Calculated properties

HSE06 predicts that an As-for-N substitution in beta-Si₃N₄ (charge -1, spin 1/2, on the N site with 3 Si at a mean 1.74 Å, about C1 symmetry, nucleus: As with 3 Si at 2.15 to 2.25 Å, part of the defect, 2.25 Å from the atom with the most spin) (remark: this charge is never the stable one; the isotropic part lacks core polarization; in a test radical the isotropic part was over 25% off the all-electron value) has a principal ⁷⁵As hyperfine value (smallest in size) of 8.83 MHz, a principal ⁷⁵As hyperfine value (middle in size) of 9.18 MHz and a principal ⁷⁵As hyperfine value (largest in size) of 15.4 MHz.
r²SCAN-D4/SMD//B3LYP-D4 predicts that the aqueous cleavage of the B-O bond of [BF3-OH]⁻ by HF with H3O⁺ (3 further explicit waters, etchant at 1 mol/L, its parts already together, direct path with no adduct) (remark: this method missed its lab check) has a Gibbs energy barrier at 25 °C (largest rise from the reactants or any minimum reached first) of 83.0 kJ/mol and a log10 of the Eyring rate per bond in s⁻¹ (25 °C, 1 mol/L of preassociated etchant) of -1.7.
harmonic transition-state theory on rev-vdW-DF2 gives scission of surface-bound Ir(CH₂CHCH₂)(CO)₂ into surface-bound Ir(CO)₂ and CH₂CHCH₂ on Ir(211) (remark: this method missed its lab check on barriers) a log10 of the forward rate constant in s⁻¹ (200 °C) of 9.5, a log10 of the forward rate constant in s⁻¹ (300 °C) of 10.2, a log10 of the forward rate constant in s⁻¹ (400 °C) of 10.6 and a log10 of the backward rate constant in s⁻¹ (300 °C, per site at unit coverages) of 3.4.
HSE06 ΔSCF on r²SCAN+rVV10 geometries predicts that a surface O atom (bonded to Si, and to Si of the adsorbate; 0.1 Å above the adsorbate-free surface's top heavy atom) beside the adsorbed product of the step O-SiH2(NEt2)* + H → O-SiH2* + HNEt2 (earlier: SiH2(NEt2)2 binds at O-H and loses NEt2 as HNEt2) on (101) face of alpha-cristobalite SiO₂ carrying 4.9 hydroxyls per square nanometre as single silanols (coverage 0.61 per nm²) (remark: its lab check passed, but had no case like this; the product may have lower forms) has a core-level O 1s binding energy (from the vacuum level of the adsorbate-free surface, calibrated to one measured line) of 538.01 eV and a core-level O 1s binding-energy shift (relative to the substrate's own line) of 0.06 eV.
LAK on r²SCAN geometries predicts that an H atom (nearest O at 0.991 and 1.82 Å; its O has Ga at 1.87 Å (which has 4 O), Ga at 1.96 Å (5 O)) at an O vacancy holding two H (charge +1; as one H on metal and a hydroxyl; the missing O was bonded to 3 Ga; nearest metals Ga at 2.0 Å, Ga at 2.2 Å, Ga at 2.6 Å, Ga at 2.7 Å and Ga at 2.9 Å) in Ga₂O₃ in the amorphous state (remark: not checked against measurements; a learned potential made the glass; this form is never the stable one in HSE06) has an isotropic ¹H hyperfine coupling of 23.4 MHz, a principal ¹H hyperfine value (smallest in size) of 20.4 MHz, a principal ¹H hyperfine value (middle in size) of 21.3 MHz and a principal ¹H hyperfine value (largest in size) of 28.4 MHz.
transition-state theory on ωB97M-V//r²SCAN+rVV10 gives (cyclopentadienyl)tris(dimethylamido)hafnium adsorbed on a full inhibitor layer of HCOOH (bound by HCOOH + OH* → CHO2* + H2O; 6.7 per nm²), less one molecule per cell, on amorphous HfO₂ surface with an OH density of 6.7 nm⁻² (1.19 nm² cell) (remark: not checked against measurements; one patch of a glass that a learned potential made; with estimated vibrations) a Arrhenius activation energy of molecular desorption (250 °C) of 1.07 eV, a log10 of the rate constant of molecular desorption in s⁻¹ (150 °C) of 6.3, a log10 of the rate constant of molecular desorption in s⁻¹ (250 °C) of 8.8 and a log10 of the rate constant of molecular desorption in s⁻¹ (350 °C) of 10.4.
transition-state theory on r²SCAN+rVV10 predicts that the reaction [C4H10O3P]* + Mo(cht)(CO)3 → [C4H10O3P]Mo(cht)(CO)2* + CO (Mo(cht)(CO)3 = tricarbonyl(cycloheptatriene)molybdenum) at a full inhibitor layer of butylphosphonic acid (bound by BuPO3H2 → PC4H10O3* + ½ H2; 5.6 per nm²) on clean TiN(100) (1.78 nm² cell, gas at 10 Pa) (remark: not checked against measurements; a structure isn't fully relaxed; from a constrained structure, not a true saddle; the final products' energy is unknown; with estimated vibrations) has a log10 of the net rate per site in s⁻¹, ignoring competing reactions (150 °C) of -111.0, a log10 of the net rate per site in s⁻¹, ignoring competing reactions (250 °C) of -90.4 and a log10 of the net rate per site in s⁻¹, ignoring competing reactions (350 °C) of -76.4.
LDA on r²SCAN geometries gives the superlattice intrinsic stacking fault (SISF) on (111) in cubic Al₃Sc (Pm3̄m, no. 221) (with a shift of 1/3[-1-12], under 2% tensile biaxial strain in the plane) (remark: the same calculation in r2SCAN missed its lab check) a fault energy of 192 mJ/m².
transition-state theory on ωB97M(2)//PBE0-D3(BJ) gives the gas-phase reaction La(iPr-amd)3 + H2O → La(OH)(iPr-amd)2 + HiPr-amd (iPr-amd: N,N'-diisopropylacetamidinato) (remark: not checked against measurements; the saddle lies below the separated products; the reactants first form a complex; the barrier from the reactants' complex may be much higher) a log10 of the rate per molecule in s⁻¹ under 100 Pa of the co-reactant (300 °C) of 6.7 and a log10 of the rate per molecule in s⁻¹ under 100 Pa of the co-reactant (400 °C) of 5.9.
r²SCAN + T-matrix and Boltzmann transport gives an O-for-P substitution in zinc-blende BP (charge -1, O relaxed off the site, no free-carrier scattering) (remark: this method missed its lab check on dopants that give free carriers) a threshold defect concentration (lowering the lattice thermal conductivity at 300 K by 10%) of 2.2e+18 cm⁻³ and a threshold defect concentration (lowering the lattice thermal conductivity at 300 K by 50%) of 3.5e+19 cm⁻³.
r²SCAN+rVV10 predicts that monoclinic (P21/c) Hf0.5Zr0.5O2 with Sr on 3.12% of the cation sites and compensating vacancies on 1.56% of the O sites (clamped to the polar phase's (001) plane at 0% biaxial strain, in its own lowest orientation, one quasi-random Zr16Hf15SrO63 cell) has an effective coordination number of Sr of 5.7, a mean bond length of Sr of 2.398 Å, an effective coordination number of Hf of 6.6, a mean bond length of Hf of 2.123 Å, an effective coordination number of Zr of 6.6 and a mean bond length of Zr of 2.137 Å.
PBE0-D3(BJ)//ωB97X-D3(BJ) gives the reactant-side complex (gas-phase protolysis, NbBr₅ + CH₃OH → Nb(CH₃O)Br₄ + HBr) (singlet) (remark: not checked against measurements) an enthalpy at 298 K relative to the separated reactants of -69.7 kJ/mol.